Relaxed structures from a DFT study of a W vacancy near the interface of amorphous HfO2 on monolayer WSe2

They can include metastable forms and reference structures, such as a clean host or a free molecule. Learned potentials proposed many of the starting structures, and made any amorphous part.

A periodic cell (H8Hf50O104Se32W15, charge -4), relaxed in HSE06+D3(BJ):
209
Lattice="13.1978 0 0 0 11.4296 0 0 0 20.1295" pbc="T T T"
Se 1.875 0.783 1.483
Se 7.019 3.538 1.527
Se 0.332 3.591 1.544
Se 8.632 6.455 1.523
Se 8.666 0.724 1.559
Se 11.907 0.73 1.563
Se 10.305 3.569 1.551
Se 5.282 6.343 1.569
Se 2.02 6.361 1.609
Se 11.951 6.434 1.56
Se 0.436 9.27 1.587
Se 6.956 9.334 1.603
Se 10.31 9.305 1.57
Se 5.262 0.679 1.728
Se 3.663 3.453 1.657
Se 3.665 9.343 1.746
W 1.902 2.595 3.223
W 8.666 2.621 3.208
W 11.921 2.631 3.219
W 0.341 5.446 3.238
W 3.657 5.396 3.245
W 7.01 5.435 3.17
W 10.289 5.489 3.181
W 5.328 8.247 3.218
W 11.949 8.329 3.217
W 8.644 8.35 3.191
W 0.34 11.204 3.205
W 10.285 11.212 3.228
W 5.448 2.666 3.277
W 2.058 8.248 3.26
W 7.094 11.24 3.27
Se 2.105 0.651 4.697
Se 5.358 6.348 4.832
Se 8.635 6.437 4.814
Se 6.972 9.275 4.841
Se 8.706 0.749 4.915
Se 11.929 0.723 4.88
Se 3.633 3.469 4.857
Se 0.323 3.572 4.913
Se 7.088 3.608 4.882
Se 10.285 3.608 4.856
Se 2.004 6.35 4.894
Se 11.904 6.436 4.875
Se 3.724 9.148 4.911
Se 0.419 9.282 4.862
Se 10.29 9.283 4.865
Se 5.459 0.775 5.037
H 3.046 5.865 6.961
H 5.977 6.482 7.024
O 5.425 3.462 7.257
H 8.397 7.126 7.295
H 0.425 0.266 7.416
O 3.581 6.086 7.735
O 0.138 10.833 7.741
O 0.987 2.099 7.766
O 10.948 2.544 7.782
Hf 5.989 1.672 7.857
O 6.239 6.209 7.918
O 8.327 7.764 8.015
O 4.029 0.983 8.257
O 2.76 9.415 8.251
O 7.983 1.331 8.385
Hf 12.678 3.098 8.59
O 13.061 4.992 8.568
O 1.049 7.619 8.594
Hf 5.052 4.653 8.76
O 11.903 8.601 8.895
O 6.027 11.194 8.906
O 10.616 6.379 8.987
Hf 2.431 1.916 9.069
Hf 3.049 7.53 9.074
Hf 0.673 9.603 9.098
O 3.199 3.851 9.215
O 5.053 8.656 9.209
Hf 9.867 2.02 9.274
Hf 9.948 8.245 9.305
Hf 4.083 10.528 9.275
Hf 12.659 6.686 9.514
Hf 6.724 7.48 9.49
O 5.866 2.845 9.629
O 8.745 3.725 9.585
O 9.827 11.211 9.651
O 2.133 0.02 9.863
O 8.074 9.203 9.882
Hf 7.763 11.245 9.873
O 11.787 1.319 10.109
O 4.457 6.376 10.106
O 0.838 2.875 10.22
O 11.251 3.608 10.333
O 6.574 5.352 10.29
Hf 9.869 5.165 10.563
O 1.943 6.217 10.629
O 8.812 7.045 10.729
O 2.256 9.057 10.662
O 13.009 10.521 10.889
O 8.358 1.45 11.037
Hf 7.244 3.31 11.009
O 3.216 2.181 11.136
Hf 2.331 4.26 11.067
O 13.172 7.914 11.157
O 10.494 9.015 11.204
Hf 11.136 11.13 11.216
O 11.524 6.065 11.344
O 4.393 10.754 11.334
O 6.412 7.864 11.599
Hf 12.602 2.606 11.741
O 7.085 10.507 11.733
Hf 1.614 10.919 11.847
Hf 5.301 6.075 11.934
O 8.795 4.372 12.097
Hf 1.797 7.689 12.127
Hf 8.476 8.766 12.077
O 6.282 1.862 12.31
O 3.79 4.755 12.324
Hf 4.38 1.229 12.397
O 0.828 4.165 12.374
O 0.702 1.189 12.637
O 11.183 1.264 12.551
O 6.267 4.371 12.627
Hf 11.757 7.597 12.65
O 3.863 7.82 12.55
Hf 5.334 9.383 12.681
O 9.354 10.637 12.947
Hf 7.622 0.509 13.2
O 1.338 9.411 13.174
O 2.906 0.139 13.277
O 11.739 3.662 13.287
O 0.481 6.889 13.476
O 9.797 8.029 13.499
O 8.612 2.235 13.749
O 7.228 8.932 13.734
O 5.574 11.277 13.693
O 11.998 9.371 13.792
O 3.691 2.452 13.949
Hf 7.882 4.21 13.943
Hf 13.179 4.954 14.114
O 11.442 6.148 14.134
O 5.336 6.323 14.102
Hf 10.567 2.332 14.21
O 8.005 6.209 14.166
Hf 4.399 4.296 14.384
Hf 1.862 1.474 14.463
O 2.85 5.53 14.617
O 4.925 8.97 14.69
O 0.632 3.025 14.794
Hf 10.306 9.92 14.781
O 10.678 0.501 15.035
O 6.319 3.825 15.14
O 9.595 4.199 15.149
O 7.584 0.208 15.211
Hf 9.776 6.459 15.185
Hf 3.612 7.259 15.248
Hf 6.69 7.583 15.174
Hf 0.391 9.334 15.172
O 1.085 11.255 15.415
O 2.195 8.571 15.693
Hf 5.524 10.827 15.7
O 10.122 8.284 16.002
O 11.469 2.587 16.083
O 13.182 5.081 16.111
O 11.922 10.07 16.253
O 3.705 11.136 16.282
O 2.225 2.086 16.468
O 4.264 3.879 16.498
O 7.982 6.82 16.533
O 5.254 7.123 16.491
O 13.151 7.773 16.604
O 6.69 9.438 16.665
Hf 0.249 3.145 16.907
O 9.531 10.66 16.873
Hf 11.429 0.54 17.021
O 6.006 1.093 17.032
O 8.103 2.839 16.985
O 10.318 5.765 17.021
Hf 8.207 0.762 17.142
O 3.023 6.565 17.07
Hf 6.194 3.404 17.155
Hf 10.109 3.702 17.263
Hf 2.047 0.109 17.356
O 0.059 1.142 17.565
Hf 12.39 6.125 17.784
Hf 1.703 7.921 17.791
O 9.97 1.619 17.91
Hf 10.557 9.003 17.877
Hf 3.225 3.076 18.071
O 11.917 4.071 18.139
O 6.427 5.17 18.092
O 1.423 9.873 18.114
Hf 4.694 6.458 18.309
O 1.429 3.702 18.366
Hf 8.069 6.459 18.436
O 8.745 8.442 18.649
O 3.3 1.086 18.689
Hf 6.874 9.444 18.659
O 7.417 0.015 18.845
O 5.228 2.784 18.817
O 0.763 6.572 18.843
O 11.314 7.498 18.757
O 11.386 10.682 18.769
O 9.023 4.642 18.913
O 5.09 10.237 18.89
O 6.388 7.496 19.011
Hf 5.312 0.74 19.088
O 3.584 4.923 19.124
O 3.475 7.907 19.089
H 2.677 5.235 19.283
H 12.138 10.686 19.367
H 8.648 4.095 19.613
H 3.613 8.482 19.875

A periodic cell (H8Hf50O104Se32W15, charge -4, net moment 2 μB), relaxed in HSE06+D3(BJ):
209
Lattice="13.1978 0 0 0 11.4296 0 0 0 20.1295" pbc="T T T"
Se 1.905 0.67 1.523
Se 8.675 0.665 1.515
Se 0.334 3.516 1.527
Se 7.015 3.48 1.502
Se 10.309 3.504 1.528
Se 5.267 6.269 1.535
Se 8.621 6.402 1.503
Se 11.937 0.635 1.585
Se 2.01 6.317 1.612
Se 11.941 6.36 1.552
Se 0.396 9.186 1.561
Se 10.293 9.236 1.56
Se 6.923 9.286 1.614
Se 5.27 0.642 1.686
Se 3.639 3.365 1.652
Se 3.644 9.31 1.76
W 7 5.382 3.148
W 1.873 2.5 3.225
W 5.454 2.597 3.25
W 8.672 2.555 3.18
W 11.922 2.574 3.205
W 3.657 5.329 3.225
W 0.335 5.369 3.226
W 10.271 5.421 3.164
W 5.26 8.153 3.197
W 8.627 8.286 3.178
W 11.93 8.258 3.211
W 0.361 11.062 3.218
W 10.268 11.143 3.216
W 7.096 11.241 3.24
W 1.993 8.223 3.262
Se 2.093 0.578 4.738
Se 3.624 3.392 4.829
Se 10.277 3.541 4.836
Se 5.345 6.269 4.822
Se 8.619 6.377 4.801
Se 6.922 9.235 4.79
Se 11.934 0.647 4.852
Se 8.709 0.7 4.907
Se 0.311 3.504 4.912
Se 7.092 3.546 4.853
Se 1.998 6.294 4.871
Se 11.889 6.356 4.859
Se 3.707 9.081 4.912
Se 0.367 9.19 4.898
Se 10.262 9.217 4.856
Se 5.462 0.734 5.039
H 3.076 5.955 6.894
H 5.939 6.586 7.021
O 5.426 3.46 7.239
H 8.492 7.138 7.266
H 0.459 0.276 7.36
O 3.562 6.106 7.718
O 0.182 10.855 7.721
Hf 5.99 1.679 7.844
O 1 2.102 7.766
O 10.964 2.573 7.787
O 6.2 6.294 7.909
O 8.422 7.757 8.005
O 2.817 9.406 8.246
O 4.062 0.975 8.284
O 7.986 1.363 8.402
Hf 12.71 3.122 8.579
O 13.092 5.015 8.564
O 1.065 7.665 8.569
Hf 5.034 4.683 8.715
O 11.957 8.641 8.929
O 6.056 11.151 8.886
O 10.697 6.398 9.045
Hf 2.439 1.904 9.071
Hf 3.029 7.517 9.087
Hf 0.701 9.649 9.097
O 3.204 3.812 9.165
Hf 9.901 2.057 9.283
Hf 10.028 8.258 9.318
O 5.042 8.551 9.32
Hf 4.113 10.504 9.282
Hf 6.847 7.497 9.478
O 5.884 2.909 9.619
O 8.771 3.769 9.596
Hf 12.759 6.69 9.573
O 9.857 11.261 9.663
O 2.15 11.425 9.849
O 8.135 9.225 9.871
Hf 7.792 11.265 9.856
O 11.828 1.348 10.101
O 0.873 2.917 10.214
O 6.522 5.497 10.222
O 4.135 6.1 10.202
O 11.282 3.625 10.335
Hf 9.929 5.183 10.599
O 1.677 6.231 10.62
O 8.832 7.059 10.732
O 2.259 9.051 10.658
O 13.053 10.572 10.9
O 8.35 1.473 11.049
Hf 7.267 3.329 10.991
Hf 2.383 4.343 11.008
O 3.222 2.166 11.132
O 13.145 8.007 11.212
O 10.513 9.036 11.225
Hf 11.177 11.165 11.217
O 4.362 10.768 11.346
O 11.576 6.07 11.403
O 6.416 7.868 11.588
Hf 12.656 2.641 11.74
O 7.087 10.518 11.705
Hf 5.255 6.093 11.904
Hf 1.666 10.943 11.855
O 8.832 4.367 12.108
Hf 1.765 7.721 12.141
Hf 8.483 8.793 12.079
O 6.286 1.908 12.316
Hf 4.386 1.268 12.418
O 0.889 4.175 12.376
O 3.769 4.73 12.387
O 11.198 1.304 12.535
O 6.312 4.437 12.545
O 3.863 7.822 12.497
O 0.723 1.203 12.649
Hf 5.326 9.387 12.645
Hf 11.745 7.64 12.68
O 9.357 10.657 12.937
Hf 7.628 0.525 13.168
O 1.376 9.442 13.191
O 2.931 0.162 13.327
O 11.768 3.694 13.277
O 0.474 6.955 13.523
O 9.78 8.069 13.527
O 7.201 8.945 13.724
O 5.585 11.29 13.662
O 8.611 2.241 13.782
O 12.009 9.405 13.821
Hf 7.868 4.224 13.928
O 3.687 2.468 13.978
Hf 0 4.994 14.097
O 5.294 6.325 14.094
Hf 10.577 2.369 14.193
O 7.996 6.22 14.156
O 11.437 6.179 14.155
Hf 4.335 4.341 14.412
Hf 1.86 1.519 14.468
O 2.777 5.582 14.628
O 4.884 9.001 14.668
O 0.63 3.062 14.808
Hf 10.3 9.953 14.796
O 10.71 0.533 15.014
O 6.275 3.836 15.088
O 9.601 4.244 15.137
Hf 6.669 7.576 15.145
O 7.62 0.113 15.161
Hf 9.763 6.484 15.196
Hf 0.402 9.342 15.2
Hf 3.585 7.282 15.278
O 1.206 11.254 15.46
Hf 5.594 10.787 15.66
O 2.226 8.636 15.752
O 10.193 8.3 16.018
O 11.456 2.613 16.078
O 13.147 5.123 16.096
O 11.967 10.124 16.276
O 2.265 2.092 16.461
O 4.241 3.962 16.515
O 7.974 6.884 16.5
O 5.248 7.132 16.477
O 13.182 7.802 16.614
O 6.658 9.439 16.69
O 6.05 1.14 16.83
O 9.552 10.672 16.815
O 3.982 11.136 16.835
O 8.102 2.864 16.92
Hf 0.221 3.203 16.896
Hf 11.421 0.577 17.015
Hf 8.216 0.779 17.079
Hf 6.179 3.402 17.111
O 10.218 5.805 17.086
O 3.022 6.58 17.092
Hf 10.079 3.721 17.256
Hf 1.958 0.151 17.429
O 0.056 1.191 17.567
Hf 12.392 6.159 17.792
Hf 1.723 7.944 17.84
O 9.952 1.643 17.898
Hf 10.582 9.036 17.896
Hf 3.191 3.141 18.086
O 11.898 4.109 18.118
O 6.456 5.155 18.053
O 1.423 9.894 18.172
O 1.4 3.793 18.329
Hf 4.733 6.46 18.305
Hf 8.123 6.444 18.393
Hf 5.059 0.578 18.644
O 7.358 0.024 18.693
O 5.196 2.668 18.703
O 8.787 8.438 18.653
Hf 6.918 9.441 18.728
O 3.095 1.182 18.794
O 11.345 7.532 18.767
O 11.347 10.745 18.757
O 9.001 4.598 18.922
O 0.755 6.593 18.854
O 6.436 7.466 18.981
O 3.504 7.896 19.105
O 3.636 4.931 19.158
O 5.154 10.123 19.158
H 2.769 5.272 19.435
H 8.57 4.052 19.591
H 11.658 11.023 19.628
H 3.658 8.475 19.887

A periodic cell (H8Hf50O104Se32W15), relaxed in HSE06+D3(BJ):
209
Lattice="13.1978 0 0 0 11.4296 0 0 0 20.1295" pbc="T T T"
Se 2.109 6.093 1.429
Se 3.841 8.924 1.364
Se 0.488 9.083 1.446
Se 1.965 0.521 1.472
Se 11.929 0.553 1.48
Se 7.115 3.343 1.5
Se 0.414 3.357 1.455
Se 10.375 3.368 1.498
Se 5.449 6.122 1.475
Se 12.023 6.219 1.47
Se 8.737 6.268 1.496
Se 10.399 9.114 1.513
Se 7.165 9.179 1.5
Se 8.716 0.515 1.55
Se 3.769 3.227 1.579
Se 5.311 0.484 1.782
W 2.145 7.983 3.037
W 5.538 8.081 3.039
W 3.747 5.22 3.124
W 7.107 5.249 3.132
W 0.447 5.263 3.121
W 10.394 5.284 3.13
W 12.052 8.124 3.119
W 0.391 11.027 3.076
W 1.971 2.414 3.181
W 5.551 2.423 3.228
W 8.75 2.437 3.179
W 12.002 2.432 3.156
W 8.748 8.168 3.156
W 10.385 11.008 3.182
W 7.136 10.978 3.256
Se 3.76 9.291 4.282
Se 2.1 0.565 4.708
Se 5.417 6.226 4.722
Se 0.563 9.098 4.711
Se 12.038 0.531 4.821
Se 3.735 3.307 4.774
Se 0.4 3.426 4.828
Se 7.164 3.428 4.849
Se 10.386 3.408 4.817
Se 2.113 6.193 4.764
Se 8.746 6.238 4.776
Se 12.031 6.247 4.792
Se 7.072 9.058 4.827
Se 10.426 9.078 4.812
Se 8.788 0.537 4.862
Se 5.571 0.618 5.036
H 2.87 5.83 7.031
H 5.848 6.591 7.021
O 5.381 3.46 7.228
H 8.445 7.062 7.295
H 0.367 0.352 7.453
O 3.506 6.132 7.688
O 0.117 10.877 7.686
O 0.927 2.146 7.763
O 10.957 2.497 7.837
Hf 5.94 1.701 7.927
O 6.118 6.283 7.896
O 8.351 7.734 7.979
O 2.777 9.417 8.202
O 3.992 1.002 8.275
O 7.944 1.347 8.42
O 13.039 5.079 8.467
O 1.008 7.694 8.55
Hf 12.657 3.206 8.605
Hf 4.953 4.687 8.716
O 11.891 8.651 8.902
O 5.99 11.158 8.884
O 10.627 6.411 9.02
Hf 2.369 1.941 9.067
Hf 2.97 7.543 9.09
Hf 0.618 9.671 9.084
O 3.113 3.848 9.168
Hf 9.857 2.022 9.329
Hf 9.954 8.272 9.29
O 4.97 8.549 9.307
Hf 4.045 10.52 9.264
Hf 12.694 6.72 9.543
Hf 6.776 7.483 9.464
O 5.8 2.896 9.626
O 8.717 3.742 9.599
O 9.806 11.212 9.719
O 2.08 0.026 9.817
O 8.051 9.203 9.841
Hf 7.745 11.242 9.848
O 0.774 2.923 10.235
O 6.437 5.46 10.217
O 4.057 6.091 10.206
O 11.639 1.346 10.338
O 11.256 3.663 10.314
Hf 9.864 5.188 10.56
O 1.594 6.252 10.613
O 2.185 9.08 10.627
O 8.736 7.043 10.702
O 12.997 10.605 10.903
Hf 7.198 3.363 10.992
Hf 2.298 4.366 11.046
O 8.288 1.457 11.074
O 3.148 2.222 11.141
O 13.074 8.042 11.187
O 10.432 8.979 11.207
O 4.276 10.797 11.334
Hf 11.091 11.093 11.347
O 11.503 6.088 11.377
O 6.337 7.861 11.559
O 7.015 10.501 11.684
Hf 12.561 2.626 11.801
Hf 1.624 11.003 11.807
Hf 5.16 6.113 11.912
O 8.745 4.395 12.082
Hf 1.686 7.741 12.112
Hf 8.375 8.744 12.051
O 6.223 1.935 12.296
Hf 4.328 1.313 12.41
O 0.775 4.217 12.386
O 3.785 7.878 12.433
O 3.597 4.862 12.496
O 6.204 4.447 12.579
Hf 11.651 7.654 12.619
Hf 5.234 9.382 12.608
O 0.706 1.255 12.657
O 11.224 1.173 12.819
O 9.308 10.681 12.862
Hf 7.563 0.548 13.085
O 1.287 9.505 13.162
O 2.885 0.2 13.322
O 11.657 3.681 13.318
O 0.402 6.971 13.502
O 9.697 8.098 13.505
O 11.86 9.541 13.645
O 5.536 11.308 13.626
O 7.077 8.917 13.695
O 8.507 2.27 13.784
Hf 7.823 4.261 13.912
O 3.654 2.54 13.969
Hf 13.071 5.023 14.092
O 11.358 6.213 14.123
O 7.976 6.256 14.114
O 5.217 6.415 14.074
Hf 10.465 2.352 14.269
Hf 1.855 1.592 14.431
Hf 4.319 4.435 14.481
O 4.758 9.025 14.701
Hf 10.176 10.02 14.707
O 0.629 3.148 14.816
O 2.839 5.666 15.005
Hf 0.288 9.522 15.002
Hf 6.636 7.527 15.149
O 7.626 11.383 15.084
O 6.271 4.041 15.162
O 9.568 4.263 15.153
Hf 9.717 6.517 15.185
O 10.048 0.638 15.417
Hf 3.579 7.414 15.466
O 1.213 11.283 15.45
Hf 5.629 10.757 15.566
O 1.873 8.509 15.716
O 10.087 8.401 15.926
O 11.812 10.388 15.997
O 11.47 2.567 16.088
O 13.047 5.186 16.132
O 2.222 2.109 16.475
O 4.248 3.853 16.526
O 7.972 6.801 16.483
O 5.28 6.921 16.52
O 6.052 1.171 16.636
O 6.724 9.347 16.556
O 12.763 8.131 16.776
Hf 8.268 0.837 16.891
O 8.095 2.903 16.893
Hf 0.231 3.205 16.87
O 4.018 11.089 16.855
O 10.232 5.841 17.116
Hf 11.365 0.601 17.183
Hf 6.203 3.548 17.161
Hf 10.066 3.711 17.253
Hf 1.977 0.223 17.413
O 9.365 10.536 17.387
O 3.242 7.467 17.498
O 0.045 1.209 17.594
Hf 1.399 8.18 17.765
Hf 10.857 8.902 17.766
Hf 12.341 6.021 17.927
O 9.927 1.708 17.991
Hf 3.213 3.18 18.105
O 11.88 4.04 18.181
O 6.449 5.223 18.239
O 1.412 3.845 18.294
Hf 5.147 0.596 18.417
Hf 8.23 6.419 18.377
Hf 7.456 9.54 18.412
O 1.343 10.051 18.36
O 7.267 0.158 18.546
Hf 4.877 6.731 18.541
O 9.038 8.286 18.627
O 5.256 2.624 18.687
O 0.844 6.592 18.725
O 11.71 10.572 18.696
O 3.149 1.193 18.761
O 9.035 4.543 18.93
O 11.414 7.451 18.918
O 6.662 7.667 18.908
O 3.637 5.103 18.976
H 12.639 10.503 18.968
H 2.73 5.452 19.063
O 5.451 10.074 19.07
H 4.798 9.379 19.291
H 8.569 3.969 19.547
O 3.957 8.039 19.917
